With r2SCAN+rVV10, we obtain for HgSnCl2 in R-3m an average Hg Bader charge of 0.02 e, an average Sn Bader charge of 1.32 e and an average Cl Bader charge of -0.67 e. Calculations on FeF2 in C2/m with HSE yield a calculated bandgap of 3.51 eV. Calculations on SnY4CSb in Cmcm with r²SCAN yield a V/N of 25.9 Å³/atom. Calculations on B2 ScMg in Pm-3m with r²SCAN yield an intensity reflection coefficient at 450 nm of 55 %, an intensity reflection coefficient at 550 nm of 58 %, an intensity reflection coefficient at 633 nm of 55 % and an intensity reflection coefficient at 650 nm of 55 %. Calculations on delafossite ScAgO2 in R-3m with r²SCAN yield a conduction-band effective mass parallel to the ab plane of 1.3 m_0 and a conduction-band effective mass along c of 0.31 m_0. Calculations on Au2Ba6As in Pnnm with r²SCAN yield a Ba 5d contribution to N(EF) in states per eV per Ba atom of 0.80, an Au 5d contribution to N(EF) in states per eV per Au atom of 0.020, an As 4s contribution to N(EF) in states per eV per As atom of 0.018 and an As 4p contribution to N(EF) in states per eV per As atom of 0.33. With r²SCAN, we obtain for CaYNi4 in F-43m a μ_0M_s of 0.041 T and a spin polarization of the density of states at the Fermi level of -28 %. Calculations on Pd4InGe in Pnma with r²SCAN yield a 4d orbital population per Pd atom (occupied states) of 9.3, an occupied Pd 4d band centre relative to EF of -2.91 eV, a 5s orbital population per In atom (occupied states) of 1.1, an occupied In 5s band centre relative to EF of -6.12 eV, a 5p orbital population per In atom (occupied states) of 2.0 and an occupied In 5p band centre relative to EF of -3.24 eV. With r²SCAN, we obtain for Al8Fe4Gd in I4/mmm a density of states at the Fermi level of 0.46 per eV per atom. With r²SCAN, we obtain for ZnHf6Sb2 in P-62m an unscreened Drude ħω_p of 2.82 eV, a lowest bare plasma energy over all polarisations of 1.78 eV, a position of the lowest plasmon resonance of 17.76 eV, a solar absorptance of an opaque sample of 47 %, a visible light transmission (VLT) through a 10 nm film of 23 % and a width of the hyperbolic frequency range of 0.00 eV. With r2SCAN+U+rVV10, we obtain for VZrCl6 in P-31c a V quadrupolar coupling magnitude of 0.402 MHz, a highest pure quadrupole resonance frequency of vanadium of 0.086 MHz, a Vzz at the Cl nucleus of -6.27 ×10²¹ V/m², an electric field gradient asymmetry η at the chlorine nucleus of 0.29, a Cl quadrupolar coupling magnitude of 12.4 MHz and a highest pure quadrupole resonance frequency of chlorine of 6.28 MHz. With r²SCAN, we obtain for SmRh3Si2 in P6/mmm a real part ε1 of the complex permittivity for 633 nm light of 0.55 and an imaginary relative permittivity (2nk) at 633 nm of 16. Calculations on Sr2Au4GaGe3 in P-4m2 with r²SCAN yield a real part ε1 of the complex permittivity for 633 nm light of -4.4 and an imaginary relative permittivity (2nk) at 633 nm of 13. Calculations on KHCl2 in I4/mcm with r2SCAN+rVV10 yield an effective mass of electrons of 0.43 m_0. With r²SCAN, we obtain for ErAgSn in P63mc an interband imaginary permittivity ε″ at 3 eV of 13 and an interband imaginary permittivity ε″ at 5 eV of 7.8. Calculations on Al5La4Sr in P4/mmm with r²SCAN yield an average atomic basin volume of strontium from Bader analysis of 21.1 Å³, an average atomic basin volume of lanthanum from Bader analysis of 25.6 Å³ and an average atomic basin volume of aluminum from Bader analysis of 32.0 Å³. Calculations on In3Rh4Zr in I4/mmm with r²SCAN yield an average atomic basin volume of zirconium from Bader analysis of 12.6 Å³, an average atomic basin volume of rhodium from Bader analysis of 18.6 Å³ and an average atomic basin volume of indium from Bader analysis of 15.4 Å³. With r2SCAN+rVV10, we obtain for Bi4Mg2Ba3 in C2/m a compression modulus of 32 GPa. With r²SCAN, we obtain for Ba3CaPt2O9 in C2/c a ΔEf of -2.03 eV per atom. With r²SCAN, we obtain for Cu2BaLi2P2 in R-3m a Ba 5d contribution to N(EF) in states per eV per Ba atom of 0.38, a Cu 3d contribution to N(EF) in states per eV per Cu atom of 0.084 and a P 3p contribution to N(EF) in states per eV per P atom of 0.17. Calculations on HgMgP2O7 in P-1 with r2SCAN with spin–orbit coupling yield a valence-band spin-splitting energy of 0.00 meV, a coefficient α of the SOC-induced valence-band spin splitting of 0.00 eV Å, a spin splitting of the conduction band of 0.00 meV and a conduction-band spin-splitting coefficient α of 0.00 eV Å. Calculations on Zn3Mg3Sr in P63/m with r²SCAN (remark: metallic, and in good metals electrons carry most of the heat) yield a B/G of 3.02, a longitudinal acoustic velocity of 3.72 km s⁻¹, a shear wave velocity of 1.78 km s⁻¹, a Debye sound velocity vD of 2.01 km s⁻¹, a Debye temperature of 213 K and a minimum phonon thermal conductivity of 0.52 W/(m·K). Calculations on Ca6Zn5Si in Cmmm with r²SCAN yield a Ca 3d contribution to N(EF) in states per eV per Ca atom of 0.48, a Zn 3d contribution to N(EF) in states per eV per Zn atom of 0.004 and a Si 3p contribution to N(EF) in states per eV per Si atom of 0.24. Calculations on In2Pd2Sc in P-3m1 with r²SCAN yield a compression modulus of 107 GPa.